Task: estimate the r2SCAN with HSE06 band edges result for a Si vacancy defect in ordered Ge0.25Si0.75 in P-4m2, #115 (site 1c at 0.5 0.5 0.5, in the growth that favours it most) (remark: further charges may be stable).
Answer: charge-state 0 formation energy (EF at the VB maximum) 3.82 eV, charge-state -1 formation energy (EF at the VB maximum) 4.27 eV, charge-state -2 formation energy (EF at the VB maximum) 5.23 eV and charge-state -3 formation energy (EF at the VB maximum) 6.62 eV

Task: estimate the r2SCAN+rVV10 with HSE06 band edges result for F on S's site in PtP2S6 in C2 (site 4c at 0.24 -0.0 0.76, in the growth that favours it most).
Answer: charge-state +1 formation energy (EF at the VB maximum) 0.38 eV, charge-state 0 formation energy (EF at the VB maximum) 1.05 eV and charge-state -1 formation energy (EF at the VB maximum) 2.75 eV

Q: What does HSE06 give for the (101) facet of BaMn2Bi2 in I4/mmm, #139 (outermost layer Bi, subsurface Mn, from the bulk band edges)?
A: The EA is 3.9 eV.

Task: estimate the r2SCAN result for the (211) facet of Cu2ScO4 in I41/a, #88 (outermost layer O, subsurface Cu).
Answer: work function 5.6 eV

Task: estimate the r2SCAN+U result for the (001) surface of MgV4O8 in C2 (ending in V2O2 over O).
Answer: on-site magnetic moment μ of the outermost V atoms 0.88 μ_B

Q: What does r2SCAN+rVV10 give for a neutral O vacancy defect in iodic acid in P212121, #19 (site 4a at 0.07 0.97 0.26, O-rich)?
A: The defect formation energy is 1.5 eV.

Q: What does HSE06 give for a substitutional Ga impurity at the Si site next to a substitutional N impurity at the C site in 4H-silicon carbide (remark: shallow levels aren't counted)?
A: The lowest-energy charge state throughout the bandgap is 0 e.

Task: estimate the r2SCAN result for the (100) facet of CuGa2AsSe2 in I-4m2, #119 (outermost layer CuGa2AsSe2, subsurface CuGa2AsSe2).
Answer: specific surface energy 0.6 J/m2

Task: estimate the r2SCAN result for the (100) facet of TaNb2Mo3 in P4/mmm, #123 (outermost layer TaNb2, subsurface 3 Mo).
Answer: work function 3.8 eV

Task: estimate the r2SCAN+rVV10 with HSE06 band edges result for H in an interstitial position in CdZn4Te4S in Imm2, #44.
Answer: (+/-) thermodynamic transition level above the valence band edge 1.06 eV and (+/-) thermodynamic transition level below the conduction band edge 0.95 eV

Q: What does r2SCAN with HSE06 band edges give for Mg on Er's site in K3ErSi3O8(OH)2 in Pnma (remark: further charges may be stable)?
A: The non-4f unpaired-electron count for net charge 0 is 1 and the non-4f unpaired-electron count for net charge -1 is 0.00.

Task: estimate the r2SCAN+rVV10 with HSE06 band edges result for a Li vacancy defect in LiTlS in P4/nmm, #129.
Answer: acceptor ionization energy (0/-) 0.01 eV and (0/-) thermodynamic transition level below the conduction band edge 1.50 eV

Task: estimate the r2SCAN result for the (111) surface of FeAl3 in P42/mnm (ending in half a plane of Al over Al, from the bulk band edges).
Answer: VBM depth below vacuum 4.4 eV

Task: estimate the r2SCAN result for the (110) facet of CsCl-type PdAl (outermost layer PdAl, subsurface PdAl).
Answer: specific surface energy 1.3 J/m2

Task: estimate the r2SCAN result for the (100) facet of Mn2CoAl3 in P4/mmm, #123 (outermost layer half a plane of Mn2Co, subsurface 3 Al).
Answer: on-site magnetic moment μ of the outermost Mn atoms 3.95 μ_B and on-site magnetic moment μ of the outermost Co atoms 1.58 μ_B

Q: What does r2SCAN with HSE06 band edges give for an Ag vacancy defect in Ag2BeSnS4 in I-4, #82 (site 2a at 0 0 0, in the growth that favours it most)?
A: The charge-state +1 formation energy (EF at the VB maximum) is 1.73 eV, the charge-state 0 formation energy (EF at the VB maximum) is 1.34 eV and the charge-state -1 formation energy (EF at the VB maximum) is 1.46 eV.

Task: estimate the r2SCAN result for the (100) facet of CaAu3Ga in Pa-3, #205 (outermost layer Au, subsurface CaGa).
Answer: specific surface energy 0.9 J/m2

Task: estimate the HSE06 result for a substitutional Ni impurity at the Ge site in Be2Ge2As3P in C2, #5.
Answer: (-/2-) thermodynamic transition level above the valence band edge 0.85 eV and (-/2-) thermodynamic transition level below the conduction band edge 0.48 eV

Task: estimate the r2SCAN result for the (010) surface of LaOs2B2 in Fddd (ending in B over LaOs2).
Answer: work function 4.0 eV

Task: estimate the HSE06 result for a substitutional O impurity at the Te site in zinc telluride.
Answer: acceptor ionization energy (0/-) 1.84 eV, (0/-) thermodynamic transition level below the conduction band edge 0.48 eV, (-/2-) thermodynamic transition level above the valence band edge 2.22 eV and (-/2-) thermodynamic transition level below the conduction band edge 0.10 eV

Q: What does r2SCAN give for the (10-11) facet of niobium indium carbide MAX phase (outermost layer Nb, subsurface C and, on the other side, outermost layer In, subsurface Nb and C)?
A: The surface energy γ̄ (mean of top and bottom surfaces) is 1.98 J/m2 and the mean tensile surface stress τ (in-plane average) is 2.1 N/m.

Task: estimate the HSE06 result for the (100) facet of chromium arsenate in Imma, #74 (outermost layer O (out of 3 O), subsurface CrAsO2, from the bulk band edges).
Answer: EA 5.0 eV

Q: What does HSE06 give for a substitutional N impurity at the O site next to a substitutional N impurity at the O site in IGZO in P2/m, #10 (an ordered alloy) (remark: N_O–N_O(+3) may not be converged)?
A: The (3+/2+) thermodynamic transition level above the valence band edge is 1.86 eV and the (3+/2+) thermodynamic transition level below the conduction band edge is 1.12 eV.

Q: What does r2SCAN give for the (100) facet of ordered In0.75Al1.25O3 in Ia-3d, #230 (outermost layer half a plane of InAl, subsurface 2 O)?
A: The surface energy γ̄ (mean of top and bottom surfaces) is 1.64 J/m2, the energy of occupied surface states above the valence band maximum is 1.39 eV, the onset of empty surface states below the bulk CB edge is 0.29 eV and the mean tensile surface stress τ (in-plane average) is 1.7 N/m.